Q: What does ωB97M-V/C-PCM//B3LYP-D4 give for aqueous-phase H2O2 oxidation of the Si-H bond in Si(OH)F2-H (3 further explicit waters, etchant at 1 mol/L, multistep oxidation) (remark: this method missed its lab check)?
A: The Gibbs free energy of activation ΔG‡ at 25 °C for the greatest climb from the reactants or any previously reached minimum is 98.4 kJ/mol and the log10 of the Eyring rate constant per bond (s⁻¹) at 25 °C and 1 M etchant is -4.4.

Task: estimate the r2SCAN-D4/SMD//B3LYP-D4 result for the aqueous cleavage of the Si-O bond of Si(CH3)3-OSi(OH)3 (a cluster model of a silylated oxide or low-k film) by H2O2 (keeping its O-O bond) (3 further explicit waters, etchant at 1 mol/L, associative path) (remark: this method missed its lab check).
Answer: Gibbs free energy of activation ΔG‡ at 25 °C for the greatest climb from the reactants or any previously reached minimum 124.7 kJ/mol and log10 of the Eyring rate constant per bond (s⁻¹) at 25 °C and 1 M etchant -9.1

Q: What does LC-ωPBE-D3(BJ)/SMD//B3LYP-D4 give for Si–O bond cleavage in Si(OH)F2-OSiH3 (a cluster model of SiO2) by H2PO4⁻ in aqueous solution (3 further explicit waters, etchant at 1 mol/L, associative path) (remark: this method missed its lab check)?
A: The Gibbs free energy of activation ΔG‡ at 25 °C for the greatest climb from the reactants or any previously reached minimum is 32.8 kJ/mol and the log10 of the Eyring rate constant per bond (s⁻¹) at 25 °C and 1 M etchant is 7.0.

Task: estimate the PBE0-D3(BJ)/SMD//B3LYP-D4 result for the HF-promoted aqueous hydrolysis of the Si-Si bond of Si(SiH3)(OH)2-SiH3 (Si cluster model) (3 further explicit waters, etchant at 1 mol/L, an alternative to the lowest path found, associative path) (remark: this method missed its lab check).
Answer: Gibbs free energy of activation ΔG‡ at 25 °C for the greatest climb from the reactants or any previously reached minimum 98.4 kJ/mol

Task: estimate the LC-ωPBE-D3(BJ)/SMD//B3LYP-D4 result for H3PO4-mediated Sc–N bond scission in the ScN model cluster Sc(OH)2(H2O)-NHSc(OH)2(H2O) in water (3 further explicit waters, etchant at 1 mol/L, a path on which the metal first binds the new group) (remark: this method missed its lab check; rough, as its top isn't a saddle; the metal has fewer neighbors than in many solids, so may react far more easily than its film; the metal may hold too few waters; ωB97M-V's barriers on metals are below measured ones; forms with a further bridge, which can be much lower, were left out).
Answer: Gibbs free energy of activation ΔG‡ at 25 °C for the greatest climb from the reactants or any previously reached minimum 58.7 kJ/mol and log10 of the Eyring rate constant per bond (s⁻¹) at 25 °C and 1 M etchant 2.5

Q: What does PBE0-D3(BJ)/SMD//B3LYP-D4 give for the aqueous cleavage of the Si-O bond of Si(OH)2-O in the ring Si(OH)2O(Si(OH)2O)3 (a cluster model of SiO2) by F⁻ (3 further explicit waters, etchant at 1 mol/L, associative path) (remark: this method missed its lab check)?
A: The Gibbs free energy of activation ΔG‡ at 25 °C for the greatest climb from the reactants or any previously reached minimum is 58.3 kJ/mol and the log10 of the Eyring rate constant per bond (s⁻¹) at 25 °C and 1 M etchant is 2.6.

Q: What does PBE0-D3(BJ)/SMD//B3LYP-D4 give for H2SO4 attack on cluster-modeled low-k organosilicate (Si(CH3)(OH)2-OSiH3) in water with Si-O bond rupture (3 further explicit waters, etchant at 1 mol/L, its parts already together, associative path) (remark: this method missed its lab check)?
A: The Gibbs free energy of activation ΔG‡ at 25 °C for the greatest climb from the reactants or any previously reached minimum is 81.4 kJ/mol and the per-bond log10 TST rate (rate in s⁻¹) for 1 M preassociated etchant at T = 25 °C is -1.5.

Task: estimate the ωB97M-V/SMD//B3LYP-D4 result for the oxidation of the Si-Sn bond in the SiGeSn cluster model SiH2(OH)-SnH3 by aqueous peracetic acid (3 further explicit waters, etchant at 1 mol/L, multistep oxidation) (remark: this method missed its lab check).
Answer: Gibbs free energy of activation ΔG‡ at 25 °C for the greatest climb from the reactants or any previously reached minimum 72.7 kJ/mol, log10 of the Eyring rate constant per bond (s⁻¹) at 25 °C and 1 M etchant 0.1 and per-bond log_10(k_TST/L mol⁻¹ s⁻¹) at 25 °C in the dilute limit 0.1

Task: estimate the PBE0-D3(BJ)/SMD//B3LYP-D4 result for the aqueous cleavage of the Hf-O bond of Hf(OH)3-OZr(OH)3 (a cluster model of doped or mixed HfO2) by H3PO4 (3 further explicit waters, etchant at 1 mol/L, an alternative to the lowest path found, a path on which the metal first binds the new group) (remark: this method missed its lab check; the metal has fewer neighbors than in many solids, so may react far more easily than its film; the metal may hold too few waters; ωB97M-V's barriers on metals are below measured ones; forms with a further bridge, which can be much lower, were left out).
Answer: Gibbs free energy of activation ΔG‡ at 25 °C for the greatest climb from the reactants or any previously reached minimum 72.6 kJ/mol

Q: What does ωB97M-V/C-PCM//B3LYP-D4 give for acid hydrolysis of the Si–O bond in the SiO2 cluster model Si(OSiH3)F2-OSiH3 by aqueous H3O⁺ (3 further explicit waters, etchant at 1 mol/L, associative path) (remark: this method missed its lab check; probably too high, as the hydronium must stay beside the bond)?
A: The Gibbs free energy of activation ΔG‡ at 25 °C for the greatest climb from the reactants or any previously reached minimum is 90.2 kJ/mol and the log10 of the Eyring rate constant per bond (s⁻¹) at 25 °C and 1 M etchant is -3.0.

Q: What does PBE0-D3(BJ)/SMD//B3LYP-D4 give for the aqueous cleavage of the Si-F bond of Si(OSiH3)2(OH)-F (a cluster model of fluorinated SiO2) by OH⁻ (3 further explicit waters, etchant at 1 mol/L, an alternative to the lowest path found, associative path) (remark: this method missed its lab check)?
A: The Gibbs free energy of activation ΔG‡ at 25 °C for the greatest climb from the reactants or any previously reached minimum is 70.4 kJ/mol.

Q: What does PBE0-D3(BJ)/SMD//B3LYP-D4 give for HF2⁻-induced rupture of the Si–H bond of Si(OH)2F-H in aqueous media (3 further explicit waters, etchant at 1 mol/L, associative path) (remark: this method missed its lab check)?
A: The Gibbs free energy of activation ΔG‡ at 25 °C for the greatest climb from the reactants or any previously reached minimum is 51.9 kJ/mol and the log10 of the Eyring rate constant per bond (s⁻¹) at 25 °C and 1 M etchant is 3.7.

Q: What does ωB97M-V/C-PCM//B3LYP-D4 give for wet-chemical Si-Si bond oxidation by aqueous peracetic acid in a SiH2(OH)-SiH2F cluster representing silicon (3 further explicit waters, etchant at 1 mol/L, multistep oxidation) (remark: this method missed its lab check)?
A: The Gibbs free energy of activation ΔG‡ at 25 °C for the greatest climb from the reactants or any previously reached minimum is 75.2 kJ/mol and the log10 of the Eyring rate constant per bond (s⁻¹) at 25 °C and 1 M etchant is -0.4.

Q: What does LC-ωPBE-D3(BJ)/SMD//B3LYP-D4 give for Si-H bond oxidation by aqueous HO2⁻ (SiGe cluster model Si(GeH3)2(OH)-H) (3 further explicit waters, etchant at 1 mol/L, multistep oxidation) (remark: this method missed its lab check)?
A: The Gibbs free energy of activation ΔG‡ at 25 °C for the greatest climb from the reactants or any previously reached minimum is 94.5 kJ/mol and the log10 of the Eyring rate constant per bond (s⁻¹) at 25 °C and 1 M etchant is -3.8.

Q: What does ωB97M-V/C-PCM//B3LYP-D4 give for the aqueous cleavage of the Ge-Ge bond of GeH2F-GeH3 (a cluster model of germanium) by OH⁻ (3 further explicit waters, etchant at 1 mol/L, associative path) (remark: this method missed its lab check; ωB97M-V's barriers for Ge and SiGe are far above those from measured etch rates)?
A: The Gibbs free energy of activation ΔG‡ at 25 °C for the greatest climb from the reactants or any previously reached minimum is 77.4 kJ/mol and the log10 of the Eyring rate constant per bond (s⁻¹) at 25 °C and 1 M etchant is -0.8.

Task: estimate the r2SCAN-D4/SMD//B3LYP-D4 result for the aqueous oxidation of the Si-C bond of Si(OSiH3)3-CH3 (a cluster model of a low-k organosilicate) by HO2⁻ (3 further explicit waters, etchant at 1 mol/L, multistep oxidation) (remark: this method missed its lab check).
Answer: Gibbs free energy of activation ΔG‡ at 25 °C for the greatest climb from the reactants or any previously reached minimum 60.0 kJ/mol and log10 of the Eyring rate constant per bond (s⁻¹) at 25 °C and 1 M etchant 2.3